Computed values

formula	system	theory	remark	result
(3-aminopropyl)triethoxysilane adsorbed on amorphous Si2N2O with 1.7 NH2, 3.4 OH and 3.4 NH per nm²	coverage 0.85 × 10¹⁴ cm⁻², molecular state	r2SCAN+rVV10	not checked against measurements; one small patch, and a learned potential made the glass; the surface is metastable, as it has a lower form	adsorption energy E_ads (negative = exothermic) -1.52 eV
MeOH adsorbed on bare amorphous InGaZnO4	coverage 0.86 × 10¹⁴ cm⁻², molecular state	RPBE-D3//r2SCAN+rVV10	not checked against measurements; one small patch, and a learned potential made the glass	adsorption energy E_ads (negative = exothermic) -1.31 eV
Si(OEt)4 adsorbed on Si(100)-(2×1), with one H on each dimer atom	coverage 0.85 × 10¹⁴ cm⁻², molecular state	HSE06-D3//r2SCAN+rVV10	not checked against measurements	adsorption energy E_ads (negative = exothermic) -0.71 eV
HNEt2 adsorbed on Si0.5Ge0.5(100)-(2×1), with one H on each dimer atom	coverage 0.82 × 10¹⁴ cm⁻², molecular state	ωB97M-V//r2SCAN+rVV10	not checked against measurements; one random arrangement of the alloy	adsorption energy E_ads (negative = exothermic) -0.46 eV
Hf(NMe2)4 adsorbed on bare cubic TaN(100), distorted	coverage 0.65 per nm², intact	vdW-DF2	the same calculation in r2SCAN+rVV10 missed its lab check; the clean slab has a lower form in this method; may include a relaxation of the slab itself; the thin slab distorts; the surface is metastable, as it has a lower form	adsorption energy E_ads (negative = exothermic) -2.48 eV
cyclo[CH2CH2CH2CH2CH2CH2] adsorbed on Ir(111)	-	RPBE//rev-vdW-DF2	the same calculation in rev-vdW-DF2 missed its lab check	E_ads (negative if bound) 0.43 eV; energy of formation from CH4(g) and H2(g) 5.15 eV
atomic Br adsorbed on Si-terminated hexagonal MoSi2(10-11)	-	optB88-vdW//rev-vdW-DF2	the same calculation in rev-vdW-DF2 missed its lab check; the surface itself rearranges	E_ads (negative if bound) -3.12 eV; energy of formation from HBr(g) and H2(g) -1.49 eV
bis(hexafluoroacetylacetonato)copper adsorbed on α-cristobalite SiO2(101) with 4.9 single silanols per nm²	coverage 0.61 × 10¹⁴ cm⁻², molecular state	ωB97M-V//r2SCAN+rVV10	the same calculation in r2SCAN+rVV10 missed its lab check	adsorption energy E_ads (negative = exothermic) -1.32 eV
RuCp2 adsorbed on amorphous Al2O3 with 7.2 F per nm²	coverage 0.90 per nm², intact	rev-vdW-DF2//r2SCAN+rVV10	not checked against measurements; one small patch, and a learned potential made the glass; the surface is metastable, as it has a lower form	adsorption energy E_ads (negative = exothermic) -0.88 eV
TiCl4 over hydroxylated h-La2O3(0001) (hexagonal, 10.0 OH per nm²)	coverage 0.83 × 10¹⁴ cm⁻², molecular state	rev-vdW-DF2//r2SCAN+rVV10	not checked against measurements; one of several forms of this termination; the surface is metastable, as it has a lower form; a bond of the surface opens	adsorption energy E_ads (negative = exothermic) -3.18 eV
atomic oxygen on the bare Ag(111) surface	adsorbate density 0.87 nm^-2	RPBE	the same calculation in r2SCAN+rVV10 missed its lab check	adsorption energy E_ads (negative = exothermic) -3.14 eV; adsorption energy E_ads, with ½ E(O2) as the adsorbate reference -0.24 eV
SiH2(NHtBu)2 adsorbed on bare W(110)	coverage 0.67 × 10¹⁴ cm⁻², molecular state	rev-vdW-DF2	the same calculation in r2SCAN+rVV10 missed its lab check	adsorption energy E_ads (negative = exothermic) -3.56 eV
Ti(OiPr)4 adsorbed on hydroxylated bixbyite Y2O3(111), with 3.1 bridging OH per nm²	coverage 0.52 per nm², intact	r2SCAN+rVV10	not checked against measurements	adsorption energy E_ads (negative = exothermic) -3.25 eV
MoOI adsorbate on Mo(110)	-	optB88-vdW//rev-vdW-DF2	the same calculation in rev-vdW-DF2 missed its lab check	E_ads (negative if bound) -6.44 eV; ΔE_form (ref. Mo(s), HI(g), H2O(g), H2(g)) -3.28 eV
surface-bound CH3C(CH2)NH2 on aluminum-terminated θ-CuAl2(001)	-	r2SCAN+rVV10//rev-vdW-DF2	the same calculation in rev-vdW-DF2 missed its lab check	E_ads (negative if bound) -2.10 eV; formation energy taking CH4(g), NH3(g) and H2(g) as reference states 1.55 eV
CF4 on amorphous Si3N4 bearing NH2 and NH at 4.3 and 4.3 per nm², respectively	coverage 0.86 × 10¹⁴ cm⁻², molecular state	r2SCAN+rVV10	not checked against measurements; one small patch, and a learned potential made the glass; the surface is metastable, as it has a lower form	adsorption energy E_ads (negative = exothermic) -0.31 eV
surface ring cyclo[C(CH2CH3)(SiCl3)CHCHCHCH] on Si-terminated IrSi(011) (in the setting with b < a < c)	-	rev-vdW-DF2	this method missed its lab check	E_ads (negative if bound) -1.86 eV; formation energy relative to CH4(g), SiH4(g), HCl(g) and H2(g) 2.79 eV
atomic H adsorbed on Pt(111), with a quarter layer of O in fcc hollows (2×2)	adsorbate density 0.94 nm^-2	r2SCAN+rVV10	not checked against measurements; the program warned about an electronic state	adsorption energy E_ads (negative = exothermic) -2.81 eV; adsorption energy E_ads, with ½ E(H2) as the adsorbate reference -0.48 eV
H2/m-HfO2(-111) (clean surface)	coverage 0.76 × 10¹⁴ cm⁻², molecular state	RPBE-D3//r2SCAN+rVV10	-	adsorption energy E_ads (negative = exothermic) -0.12 eV
EtI adsorbed on Ru(0001), with a quarter layer of O in hcp hollows (2×2)	coverage 0.99 × 10¹⁴ cm⁻², molecular state	r2SCAN+rVV10	not checked against measurements	adsorption energy E_ads (negative = exothermic) -1.42 eV
cyclo[C(CHCH3)CHCHCHCH] adsorbed on Al-terminated RuAl(100) precovered with 7.4 Al per nm²	lateral cell area: 1.07 nm²	optB88-vdW//rev-vdW-DF2	the same calculation in rev-vdW-DF2 missed its lab check on clean surfaces; an adsorbed state may be short-lived	E_ads (negative if bound) -2.05 eV; ΔE_ads relative to the clean surface (positive = weaker adsorption) 0.63 eV
AsH3 on the TiN(111) surface with a full monolayer of O substituting for the next N layer	coverage 1.08 × 10¹⁴ cm⁻², molecular state	rev-vdW-DF2	not checked against measurements; an idealized termination	adsorption energy E_ads (negative = exothermic) -0.18 eV
HfF4 adsorbed on 4H-SiC(0001), with one OH on each top Si atom	coverage 1.02 per nm², intact	ωB97M-V//r2SCAN+rVV10	not checked against measurements; an idealized termination	adsorption energy E_ads (negative = exothermic) -1.83 eV
SiHCl3 adsorbed on a freestanding graphene sheet	coverage 0.77 × 10¹⁴ cm⁻², molecular state	RPBE-D3//r2SCAN+rVV10	not checked against measurements	adsorption energy E_ads (negative = exothermic) -0.35 eV
Si3H8* on NiSi(010) (Ni/Si termination, cell with b < a < c)	-	r2SCAN+rVV10//rev-vdW-DF2	the same calculation in rev-vdW-DF2 missed its lab check; an adsorbate has partly split; some starts fell apart, so it may be short-lived	E_ads (negative if bound) -1.88 eV; energy of formation from SiH4(g) and H2(g) -1.70 eV
SiH3(NMe2) adsorbed on a free monolayer of MoS2	coverage 0.72 × 10¹⁴ cm⁻², molecular state	HSE06-D3//r2SCAN+rVV10	not checked against measurements	adsorption energy E_ads (negative = exothermic) -0.64 eV
atomic S adsorbed on clean Ge(100)-p(2×2) with buckled dimers	adsorbate density 0.78 nm^-2	HSE06-D3//r2SCAN+rVV10	the same calculation in r2SCAN+rVV10 missed its lab check	adsorption energy E_ads (negative = exothermic) -4.01 eV
tBuOH adsorbed on hydroxylated anatase TiO2(001), with 4.7 terminal OH per nm²	coverage 0.78 per nm², intact	ωB97M-V//r2SCAN+rVV10	not checked against measurements; the real surface's reconstruction is left out	adsorption energy E_ads (negative = exothermic) -0.81 eV
O3 adsorbed on GaN(0001), with NH2 on three in four of the top Ga atoms and NH3 on the rest	coverage 0.95 per nm², intact	r2SCAN+rVV10	not checked against measurements; the slab has an unscreened polarization field; at best metastable, as a reacted form is lower in r2SCAN+rVV10	adsorption energy E_ads (negative = exothermic) -0.48 eV
SiCl3I adsorbed on Si-terminated NiSi2(111)	-	rev-vdW-DF2	this method missed its lab check	E_ads (negative if bound) -0.50 eV; formation energy relative to HCl(g), SiH4(g), HI(g) and H2(g) -3.50 eV
CF2 on a free-standing WS2 monolayer	coverage 0.72 × 10¹⁴ cm⁻², molecular state	r2SCAN+rVV10	not checked against measurements	adsorption energy E_ads (negative = exothermic) -0.18 eV
Ti(CH3)Cl3* on Si-terminated C54-TiSi2(111)	-	r2SCAN+rVV10//rev-vdW-DF2	the same calculation in rev-vdW-DF2 missed its lab check; some starts fell apart, so it may be short-lived	E_ads (negative if bound) -1.08 eV; ΔE_form (ref. Ti(s), CH4(g), HCl(g), H2(g)) -4.24 eV